Computed values

L12 VPd₃ | AM05 (remark: not the ground state) | density of states within about 0.4 eV of the Fermi level: 1.001 states/eV per atom | spin polarisation near the Fermi level: 74.72 % | largest spin moment on one atom: 1.339 μB
Sr₃MgAl₈ (space group R3m) | HISS | density of states within about 0.4 eV of the Fermi level: 0.450 states/eV per atom
PtAu₂Zn (space group I4̄m2), neutral vacant Au site (site 1 of 2), 32-atom simulation cell | DFT-PBEsol | density of states within about 0.4 eV of the Fermi level: 0.288 states/eV per atom
A15 Nb₃Au, Zr substitutional on Au, doped with 25% zirconium | hybrid DFT (HSE06) | density of states within about 0.4 eV of the Fermi level: 0.821 states/eV per atom